Simulation summary

With HSE06 on r2SCAN geometries, we obtain for an O atom (bonded to 1 Ga and 3 Zn; 3.94 Å from the defect) at an O vacancy (charge 0; the missing O was bonded to 1 Ga and 3 Zn; nearest metals Zn at 1.7 Å, Zn at 1.8 Å, Zn at 1.9 Å, Ga at 3.0 Å and Zn at 3.2 Å) in a-GaZnO (Ga:Zn = 1:2) (remark: such values missed their lab check; a learned potential made the glass; includes a lasting rearrangement of the glass) a ¹⁷O quadrupolar coupling constant C_Q of -2.95 MHz.
With LAK on r2SCAN geometries, we obtain for 4H-SiC:V (P63mc, 1.56% of Si sites, [V] = 7.6×10²⁰ cm⁻³) (ordered neutral k-site dopants, 4 C neighbors, undoped-host lattice (r2SCAN), site sym. m, w/o SOC) (remark: not checked against measurements; another form is close in energy, and other methods may prefer it) a centroid of the majority-spin V d resonance in the conduction band, measured from the valence band maximum of 3.08 eV, an E_min(V d, majority spin, CB) − E_VBM of 2.75 eV, a majority-spin V d CB resonance, upper edge above E_v of 3.92 eV, an occupation of the majority-spin V d level in the conduction band of 0.0 % and a V site-projected fraction of the majority-channel V d-like CB states of 55 %.